First-principles data

According to DFT-PBEsol, cubic CaTh₃₁ (Pm3̄m) has a rigidity modulus of 43 GPa and an elastic modulus of 104 GPa.
According to HSE06+TS (on r²SCAN+D4's structures), β-TeO2 (Pbca) (scheme: MBD-FI, parts: layers) has an interlayer binding energy at the HSE06+TS level of 23.4 meV/Å².